DFT results

| Crystal | Case | Theory | Remark | Result |
|---|---|---|---|---|
| clean GaAs(110) surface | reaction Sn (adatom) + Ga (top layer) → Sn (top layer) + Ga (adatom) (incorporation of an adatom), 1.35 nm² cell | r2SCAN+rVV10 | not checked against measurements | incorporation energy ΔE (exothermic negative) -0.03 eV |
| clean GaP(110) surface | reaction As (adatom) + P (top layer) → As (top layer) + P (adatom) (incorporation of an adatom), 1.25 nm² cell | RPBE//r2SCAN+rVV10 | not checked against measurements | incorporation reaction energy, < 0 if favourable 0.19 eV |
| clean AlAs(110) surface | reaction Zn (adatom) + Al (top layer) → Zn (top layer) + Al (adatom) (incorporation of an adatom), 1.36 nm² cell | rev-vdW-DF2//r2SCAN+rVV10 | not checked against measurements | incorporation reaction energy, < 0 if favourable 0.22 eV |
| clean Si(001)-2×1, strained by −3.0% in its plane | reaction Bi (adatom) + Si (top layer) → Bi (top layer) + Si (adatom) (incorporation of an adatom), 2.22 nm² cell | rev-vdW-DF2//r2SCAN+rVV10 | not checked against measurements | incorporation energy ΔE (exothermic negative) -0.18 eV |